Calculated properties

rev-vdW-DF2 gives Zr₃Al (Pm3̄m) a d_min(Al-Zr) of 3.081 Å and a minimum Zr-Zr distance of 3.081 Å.